Calculated properties

We ran HSE on neutral O in an interstitial position in monoclinic Sr-Pd-Ag compound Sr2PdAg (P21/m, no. 11) (32-atom cell, μ_i = μ_i(pure element)) (remark: doubtful: it includes the strain energy of another functional's geometry) and found that its E_f is -3.84 eV.

We ran r²SCAN on tetragonal B3InP4 (P-4m2, no. 115) and found that its unit-cell parameter a is 3.373 Å and its cell parameter along the c axis is 10.18 Å.

We ran GGA-PBEsol on Sr5Cu3 (Fmmm) (remark: doubtful: it relaxed to a cell whose proportions differ from the given one's by over 8%) and found that its DOS near E_F (about ±0.4 eV) is 0.680 states/eV per atom.

We ran HSE on Pt incorporated on the Rh sublattice (site 2 of 3) in tetragonal Mg-Fe-Rh compound Mg4FeRh5 (P4/mmm, no. 123) (20% Pt substitution) and found that its DOS near E_F (about ±0.4 eV) is 0.302 states/eV per atom, its spin polarisation near the Fermi level is -2.80 %, its cell spin magnetic moment is 4.531 μB and its highest spin magnetic moment among all atomic sites is 3.736 μB.

When the (010) facet of orthorhombic ZrMoSi (zirconium molybdenum silicide) (Pnma, no. 62) (3.5 Å thick film) is calculated with vdW-DF-C09 (remark: doubtful: it includes the strain energy of another functional's geometry), the surface formation energy is 2.80 J/m2.

We ran GGA-PBEsol on a (110) film of Mg2Sc2MnS6 (about 10 Å thick (on the ordered crystal's own axes), with Te for the outermost S) and found that its ⟨d_NN⟩ is 2.483 Å, its thickness excluding van der Waals radii is 10.83 Å and its first-neighbor distance from a substitutional site to the film's host atoms is 2.757 Å.

When ThOI2 (R3m) is calculated with LDA, the hole conductivity effective mass (directional harmonic mean) is 0.482 mₑ.

When a two-dimensional crystal of beta-technetium trichloride (1 ML) is calculated with HSE06+D3(BJ), the IP is 6.54 eV.